First-principles data

When Mn_{Ga}–P_{N} in hexagonal GaN (charge +1, spin 3/2, about Cs symmetry, nucleus: Ga with 4 N at 1.92 to 1.98 Å, 2.89 Å from the atom with the most spin, mean of 2 alike) is calculated with PBEsol on HSE06 geometries, the Voronoi spin population of the atom is 0.009 electrons.
When rutile TiO2 with 2 Mg for Ti and 4 Sb for Ti in 12 formula units (lowest arrangement found, stress-free, space group Pmmn, the ideal rutile cell's axes a ≤ b, single domain at 0 K and fixed strain) is calculated with DFT (LDA) (remark: the same calculation in r2SCAN+rVV10 missed its lab check; undoped rutile TiO2 comes out much too soft), the min. principal dielectric constant (static) is 21.2, the middle eigenvalue of the static dielectric tensor is 31.9 and the largest principal component of the total (electronic + ionic) static dielectric tensor is 33.9.
We ran DFT-HSE06 on Sc_{Si}–V_{C} in 4H-SiC (on the hexagonal site of C and the quasi-cubic site of Si, net spin 1 μB at charge 0 and 0 μB at charge -1) (remark: the spin is unsure; such values missed their lab check) and found that its spectral width of the emission at T = 0 K (e⁻ capture, initial q = 0) is 0.36 eV and its full width at half maximum of the emission band at 0 K for hole capture at charge -1 is 0.39 eV.
When the removal of one surface atom as AlBr3(g) on AlN(10-10):NH2,H (one NH2 per top Al, one H per top N) with 6.5 NH2 nm⁻² → Br (0.93 nm² cell) is calculated with rev-vdW-DF2//r²SCAN+rVV10 (remark: not checked against measurements; an upper bound), the E_removal (easiest site found, any ligands from the surface) is 4.18 eV.
When an O atom (bonded to 1 In and 2 Ga; 3.74 Å from the defect) at interstitial H (charge -1; as H on metal; nearest metals In at 2.0 Å, In at 2.0 Å, Ga at 2.6 Å, Zn at 3.2 Å and In at 3.3 Å) in amorphous In-Ga-Zn-O (In:Ga:Zn = 2:3:1) is calculated with DFT-r2SCAN (remark: not checked against measurements; a learned potential made the glass; usually not the lowest form at this charge; without the cell's charged background, about 0.2 eV higher per unit of positive charge; with the core hole its sign may differ), the O 1s binding energy shift in the initial-state approximation, relative to the O mean in the pristine film is 0.47 eV and the O 1s binding energy shift in the initial-state approximation, relative to the same atom without the defect is 0.20 eV.
When the dissociation of adsorbed Ta(CO)2 to adsorbed Ta(CO) and CO on N-terminated ε-TaN(10-11) is calculated with harmonic transition-state theory on RPBE//rev-vdW-DF2, the log10 of the rate constant of the forward reaction in s⁻¹ at 200 °C is 2.9, the log10 of the rate constant of the forward reaction in s⁻¹ at 300 °C is 4.7 and the log10 of the rate constant of the forward reaction in s⁻¹ at 400 °C is 6.0.
When the aqueous Si(SiH3)2F-SiH3 + H3O⁺ reaction (acid hydrolysis of the Si–Si bond in a cluster model of silicon) (3 further explicit waters, etchant at 1 mol/L, associative path) is calculated with PBE0-D3(BJ)/SMD//B3LYP-D4 (remark: this method missed its lab check; probably too high, as the hydronium must stay beside the bond), the reactant-complex free energy at 25 °C, referenced to the free reactants is 33.3 kJ mol⁻¹, the ΔG(TS2) vs. separated reactants (Si–Si cleavage, 2 H transfers, 25 °C) is 163.7 kJ mol⁻¹ and the ΔG_PC relative to isolated reactants (T = 25 °C) is -28.8 kJ mol⁻¹.
We ran harmonic transition-state theory on RPBE//rev-vdW-DF2 on Al(CH3)2F(ads) → Al(CH3)2(ads) + F(ads) on the Pt(111) surface (remark: a bond is so stretched that an adsorbate may be little more than its pieces; the barrier may be far too high, as the path may not begin at the reactant's lowest pose; a reactant or product has no intact minimum) and found that its log10 of the rate constant of the forward reaction in s⁻¹ at 200 °C is -2.7, its log10 of the rate constant of the forward reaction in s⁻¹ at 300 °C is 0.0 and its log10 of the rate constant of the forward reaction in s⁻¹ at 400 °C is 2.0.
We ran DD-PBE0 on HSE06 geometries on Br_{O} in monoclinic HfO2 in P2_1/c (charge 0, spin 1/2, on the O site with 3 Hf at a mean 2.08 Å, about C1 symmetry, nucleus: O with 4 Hf at 2.12 to 2.21 Å, 2.12 Å from the atom with the most spin) and found that its isotropic ¹⁷O hyperfine constant A_iso is 0.14 MHz, its uniaxial hyperfine constant b of the oxygen-17 nucleus (A∥ = a + 2b) is -3.02 MHz, its ¹⁷O quadrupolar coupling constant C_Q is -1.06 MHz and its Voronoi spin population of the atom is 0.042 electrons.
We ran r²SCAN+rVV10//rev-vdW-DF2 on CH3CH2O adsorbed on PF3-precovered Mo(110) with 3.6 PF3 per nm² (1.12 nm² cell) (remark: the same calculation in rev-vdW-DF2 missed its lab check on clean surfaces) and found that its formation energy referenced to gas-phase CH4, H2O and H2 is -0.23 eV and its ΔE_ads relative to the clean surface (positive = weaker adsorption) is -0.09 eV.
We ran harmonic transition-state theory on r²SCAN+rVV10//rev-vdW-DF2 on MoO2Br(ads) → MoO2(ads) + Br(ads) on Si-terminated Mo5Si3(110) (remark: the same calculation in rev-vdW-DF2 missed its lab check on barriers; no saddle, and the path may rise further) and found that its log10 of the rate constant of the forward reaction in s⁻¹ at 200 °C is 8.2, its log10 of the rate constant of the forward reaction in s⁻¹ at 300 °C is 9.0, its log10 of the rate constant of the forward reaction in s⁻¹ at 400 °C is 9.6 and its log10 of the reverse rate constant in s⁻¹ at 300 °C, per site at unit coverages is 8.9.
We ran HSE06 on r²SCAN+rVV10 geometries on a bilayer of GaSe-type GaInS2 (S-Ga-In-S from the bottom) on SnS2 in AbC AccA stacking (sites lettered from the bottom, anions in capitals, strained to a common lattice) (remark: not checked against measurements) and found that its valence-band maximum (VBM) energy referenced to the upper vacuum level, at a fraction 0.28 of the path from Γ to K is -7.122 eV, its contribution of layer 1 from the bottom to the valence band maximum is 7 %, its contribution of layer 2 from the bottom to the valence band maximum is 93 %, its M-valley conduction band edge E_c relative to the vacuum level on the upper side is -5.417 eV, its proportion of the conduction-band-edge state localised in layer 1 from the bottom is 98 % and its proportion of the conduction-band-edge state localised in layer 2 from the bottom is 2 %.